DFT results

DFT-PBEsol run on zinc titanium nitride (ZnTiN₂) (P3m1, #156) finished: hole mass (harmonic mean over directions) = 0.406 m_e, elastic constant C11 = 306.0 GPa, elastic constant C12 = 215.8 GPa, elastic constant C13 = 117.0 GPa, elastic constant C33 = 427.6 GPa
DFT-r2SCAN run on Cd₃Zn₃S₂Te₄ (P3m1, #156) finished: hole mass (harmonic mean over directions) = 0.315 m_e
DFT-r2SCAN run on Ca₂OTe (I4̄2d, #122) finished: hole mass (harmonic mean over directions) = 1.910 m_e
AK13 run on Na₂InGaS₄ (I4̄, #82) finished: hole mass (harmonic mean over directions) = 1.327 m_e